rearranged form of bare monoclinic ZrO2(001), after replacing 11.2 O per nm² by S, reaction O(surface) + 1/2 S2(g) → S(surface) + 1/2 O2(g), 1.07 nm² cell by RPBE//r²SCAN+rVV10 (remark: not checked against measurements; a rebuilt layer, which a real surface needn't reach) → average reaction energy from zero to this coverage 2.04 eV
HZO [Pc], O self-interstitial (O_i), spin state with total moment 0 μB for defect charge 0 and 1 μB for defect charge -1 by r2SCAN (remark: a lower electronic state was found; one charge is never the lowest (negative U); the host also self-traps holes; from an extrapolated curve; such barriers missed their lab check, and real ones can be far lower) → Marcus-theory energy barrier to hole capture, initial charge -1 0.08 eV
initially bare rutile SnO2(110), after replacing 1.6 O per nm² by 2 F each, reaction O(surface) + F2(g) → 2 F(surface) + 1/2 O2(g), 1.29 nm² cell by RPBE//r²SCAN+rVV10 (remark: not checked against measurements; sensitive to the slab's thickness) → average reaction energy from zero to this coverage -4.58 eV
reaction Rh(EtCp)(chd)* → Rh(cyclo[C(CHCH3)CHCHCHCH])(chd)* + H* on Rh(111) precovered with 7.6 CO per nm², 1.57 nm² cell, chd: 1,3-cyclohexadiene by harmonic transition-state theory on RPBE//rev-vdW-DF2 (remark: any barrier to entering the layer is left out; may be too fast, as any rise to the separated fragments isn't counted) → log10 of the reactive uptake coefficient at 300 °C, excluding site blocking by the layer -19.6